{"formula": "aqueous [Zr(C4H4O5)(OH)2(H2O)2]", "case": "distorted pentagonal bipyramidal, singlet, ligand bound by 1 alcohol OH and 2 carboxyl O, protonated at coordinated alcohol O; ligand, in any protonation state: L-malate", "xc": "B3LYP-D4/C-PCM with no outer waters", "largest harmonic vibrational wave number ν̃ [cm^-1]": 3827}
{"formula": "a-In–Ga–Zn–O with cation ratio In:Ga:Zn = 4:1:1", "case": "In atom (bonded to 5 O at 2.07 to 2.21 Å), quenched structure 5, no defects", "xc": "LAK on r2SCAN geometries", "remark": "such values missed their lab check, which had only other elements; a learned potential made the glass", "¹¹⁵In nuclear quadrupole coupling constant (C_Q) [MHz]": 234}
{"formula": "4H-SiC", "sg": "P63mc", "case": "F on C's site next to a vacancy of C, on the quasi-cubic site of C and the quasi-cubic site of C, net spin 1 μB at charge 0 and 0 μB at charge -1", "xc": "DD-r2SCAN", "remark": "one vibration describes it poorly; such values missed their lab check", "HR factor, q = 0, starting at the q = -1 geometry": 20, "accepting-mode phonon energy ħΩ for charge state 0, along the 0/-1 configuration coordinate [meV]": 32, "HR factor, q = -1, starting at the q = 0 geometry": 19, "accepting-mode phonon energy ħΩ for charge state -1, along the 0/-1 configuration coordinate [meV]": 29}
{"formula": "TiN/o-ZrO2/TiN stack in short circuit ((001)-oriented Pca2_1 film, N-terminated (111) electrodes)", "case": "film thickness 8 cation planes, misfit strain taken up by rock-salt TiN, sharp interfaces, no domain walls, P measured from cubic fluorite", "xc": "LDA on r2SCAN+rVV10 geometries", "remark": "the same calculation in r2SCAN+rVV10 missed its lab check; an electrode reconstructed; includes any change in the interface's bonding", "electron barrier with polarization pointing away from the electrode minus that with it pointing toward the electrode [eV]": -1.53}
{"formula": "HfSiO4", "sg": "I41/amd", "case": "Ti_Hf-Si_Hf, charge +1, spin 1/2, about C1 symmetry, nucleus: Ti with 7 O at 1.88 to 2.17 Å, part of the defect, 5.41 Å from the atom with the most spin", "xc": "DD-PBE0 on HSE06 geometries", "remark": "transition-metal guests' couplings missed their lab check", "⁴⁷Ti Fermi contact term a_iso [MHz]": 0.08, "⁴⁷Ti anisotropic hyperfine coupling b (A∥ = a + 2b) [MHz]": -0.03}
{"formula": "HfO2", "sg": "Pca21", "case": "Ta_Hf defect, charge -2, spin 1/2, about C1 symmetry, nucleus: Ta with 6 O at 2.06 to 2.37 Å, part of the defect and with the most spin", "xc": "r2SCAN on HSE06 geometries", "remark": "this charge is never the stable one; the electron may be partly the host's own", "net spin within the atom's Voronoi cell [electrons]": 0.598}
{"formula": "Ta_6 cluster supported on bare rutile TiO2(110)", "case": "unreacted adsorbed state", "xc": "r2SCAN+rVV10", "remark": "this method missed its lab check; rests on an intact structure that is metastable against reacting with the surface; depends on the slab's thickness", "ΔE(upright or heaped − flat-lying) [eV]": -1.98}
{"formula": "dissociation of adsorbed Mo(N(CH3)2)4 into adsorbed Mo(N(CH3)2)3 and adsorbed N(CH3)2 on Mo(321) carrying 13.2 O atoms per nm²", "case": "slab cell with a surface area of 1.67 nm²", "xc": "RPBE//rev-vdW-DF2", "remark": "the layer has a lower arrangement that the search missed", "energy barrier for the surface reaction from the adsorbed initial state [eV]": 0.01, "transition-state energy referenced to the vapour-phase reactant [eV]": -0.27}
{"formula": "Pca2_1 ZrO2 (001) slab in vacuum (6 cation layers)", "case": "polar c axis, 1×2 supercell, 3 F⁻ adsorbed on the positive surface and as many O replaced by F on the negative surface per 53 Å² cell", "xc": "r2SCAN+rVV10", "remark": "not checked against measurements; it may have no barrier to the lower form; only metastable", "vacuum level offset ΔE_vac (positive polar face minus negative polar face) [eV]": -0.31}
{"formula": "CH2C* dissociation to CHC* + H* on N/Ir(111) with 3.9 N atoms/nm²", "case": "slab cell with a surface area of 1.03 nm²", "xc": "RPBE//rev-vdW-DF2", "energy barrier for the surface reaction from the adsorbed initial state [eV]": 1.78, "E_a,rev (from separately adsorbed products) [eV]": 0.80, "ΔE_TS relative to the clean surface (gas-phase reference for both) [eV]": 0.66}
{"formula": "ZnInGaO4", "sg": "R3m", "case": "Sr_Ga defect, ordered structure, -1 charge state", "xc": "PBEsol (partly with r2SCAN force constants) + T-matrix", "remark": "not checked against measurements; the defect's scattering is probably a little low; a charged defect's resonance can depend on the cell's size; the real, disordered material conducts heat much less well", "lowest resonance frequency of phonon scattering from scattering phase shifts, sharp and broad resonances alike [THz]": 2.0}
{"formula": "intermediate of the gas-phase ligand exchange Ni(acac)2 + Al(CH3)2Cl → Ni(acac)Cl + Al(acac)(CH3)2", "case": "triplet, with both the old and the new bonds; acac: acetylacetonate", "xc": "PW6B95-D3(BJ)//ωB97X-D3(BJ)", "remark": "not checked against measurements; a ground state's spin is unsure", "ΔH_298 with respect to the isolated reactants [kJ/mol]": -149.0}
{"formula": "O interstitial in amorphous In2O3", "xc": "DD-PBE0", "remark": "a learned potential made the glass; not checked against measurements, and a related check on crystals missed", "σ[ε(0/-2)], site-to-site [eV]": 0.21, "standard deviation of ε(0/-2) − E_VBM across sites [eV]": 0.26}
{"formula": "a-In-Ga-O (cation ratio In:Ga = 1:2)", "case": "In atom (bonded to 5 O; to 6 O without the defect; 3.05 Å from the defect) at interstitial H (charge +1; as a hydroxyl; nearest metals Ga at 2.4 Å, Ga at 2.5 Å, In at 3.0 Å, Ga at 3.2 Å and Ga at 3.3 Å)", "xc": "r²SCAN", "remark": "such values missed their lab check, which had only other elements; a learned potential made the glass; includes a lasting rearrangement of the glass", "¹¹⁵In nuclear quadrupole coupling constant (C_Q) [MHz]": 250, "asymmetry parameter η of the electric field gradient tensor": 0.57}
{"formula": "a-In-Ga-O (cation ratio In:Ga = 1:1)", "case": "Ga atom (neighbours O at 1.81, 1.86 and 1.91 Å; H at 1.54 Å; nearest metal Ga at 2.95 Å; 1.54 Å from the defect) at an O vacancy with one H 3.2 Å away (charge -1; as H on metal; the missing O was bonded to 1 In and 2 Ga; the metals nearest to the vacant site are In at 1.7 Å, Ga at 1.7 Å, Ga at 2.2 Å, Ga at 2.6 Å and Ga at 3.5 Å)", "xc": "LAK ΔSCF on r2SCAN geometries", "remark": "not checked against measurements; a learned potential made the glass; metals trap two of the electrons, and in HSE06 such forms are almost never as stable as charge +1; includes a lasting rearrangement of the glass; without the cell's charged background, about 0.2 eV higher per unit of positive charge", "Ga 2p core-level binding energy shift relative to the Ga average in the defect-free film [eV]": -0.41}
{"formula": "gas-phase dissociative attachment (e + Ni(CO)3(OH2) → H2O + Ni(CO)3⁻)", "xc": "CCSD(T)//ωB97X-D3(BJ)", "remark": "not checked against measurements; some of this molecule's thresholds have a large triples correction", "E_th (thermochemical, 0 K) [eV]": -0.73}